Computed values

* dissociation of adsorbed AlI3 into adsorbed AlI2 and I on the Br-covered, Al-terminated Al3Ti(110) surface (8.6 Br nm⁻²), slab cell with a surface area of 1.4 nm²: harmonic transition-state theory on r2SCAN+rVV10//rev-vdW-DF2 (remark: the same calculation in rev-vdW-DF2 missed its lab check on clean surfaces' barriers; the surface itself rearranges; the layer rearranges into a lower form than its reference; an adsorbed state may be short-lived; it may split as it lands; the layer has a lower arrangement that the search missed; counts from the reactant's rearranged layer; the top may be too high, as its layer is in a higher form than the reactant's; may include a further rebuilding of the surface; may be too fast, as any rise to the separated fragments isn't counted) log10 k_fwd (s⁻¹) at 200 °C -4.1, log10 k_fwd (s⁻¹) at 300 °C -1.3, log10 k_fwd (s⁻¹) at 400 °C 0.7
* the reaction Al(N(CH3)2)2(acac)* → Al(N(CH3)2)2* + acac* on Al/Cu-terminated η2-CuAl(001) (axes b < c < a), acac: acetylacetonate: harmonic transition-state theory on r2SCAN+rVV10//rev-vdW-DF2 (remark: the same calculation in rev-vdW-DF2 missed its lab check on barriers; no saddle, and the path may rise further) log10 k_fwd (s⁻¹) at 200 °C -1.2, log10 k_fwd (s⁻¹) at 300 °C 1.4, log10 k_fwd (s⁻¹) at 400 °C 3.3, log10(k_rev/s⁻¹) at 300 °C, per site at unit coverages 1.7, log10 of the reactive sticking coefficient at 300 °C 0.0